[TM] Mg2InN (R-3m), (11-20) surface, 4.8 Å slab: vacuum work function = 4.1 eV
[SOGGA] NiS2, film with its surfaces parallel to the (100) planes, thickness ~9 Å, Te replacing the outermost S atoms: vacuum work function = 4.3 eV
[N12] Co5Te6, film with its surfaces parallel to the (10-11) planes, thickness ~11 Å, Se replacing the outermost Te atoms: vacuum work function = 4.4 eV
[r²SCAN+SOC] ScAgZn2 (F-43m), (110) surface, 4.5 Å film: vacuum work function = 4.1 eV
[DFT (PBEsol)] MgSn2As2 (R-3m), (11-20) surface, 8.1 Å slab: vacuum work function = 4.6 eV
[DFT (r2SCAN)] VCo3Ga2 (P4/mmm), (110) surface, 5.7 Å slab (remark: doubtful): vacuum work function = 4.5 eV
[DFT (r2SCAN)] MnCoGe (P63/mmc), (10-10) surface, 10.4 Å film (remark: doubtful): vacuum work function = 4.7 eV
[BEEF-vdW] LaFeSi2 (Cmcm), (100) surface, 10.3 Å slab: vacuum work function = 3.9 eV